Simulation summary

r²SCAN+rVV10 run on a single Sn adatom on bare MgO(100) finished: shortest interatomic distance to O at the top of the lowest hopping barrier = 2.60 Å, elevation above the unadsorbed surface's outermost atom at the activated state of the easiest hop = 2.25 Å, Bader charge at the saddle point for the most favorable hop = -0.13 e, abs(m_s) of the adatom from Hirshfeld partitioning, saddle point of the lowest-barrier hop = 0.00 Bohr magnetons
r²SCAN+rVV10 run on isolated Os adatom on O-terminated TiN(111) (a full O monolayer in place of the next N layer) (remark: an idealized termination) finished: shortest interatomic distance to O at the top of the lowest hopping barrier = 1.87 Å, elevation above the unadsorbed surface's outermost atom at the activated state of the easiest hop = 0.93 Å, Bader charge at the saddle point for the most favorable hop = 0.48 e, abs(m_s) of the adatom from Hirshfeld partitioning, saddle point of the lowest-barrier hop = 1.68 Bohr magnetons
r²SCAN+rVV10 run on a single Zr adatom on bare anatase TiO2(101) (remark: the program warned about an electronic state) finished: shortest interatomic distance to O at the top of the lowest hopping barrier = 1.94 Å, elevation above the unadsorbed surface's outermost atom at the activated state of the easiest hop = 0.70 Å, Bader charge at the saddle point for the most favorable hop = 1.88 e, abs(m_s) of the adatom from Hirshfeld partitioning, saddle point of the lowest-barrier hop = 0.12 Bohr magnetons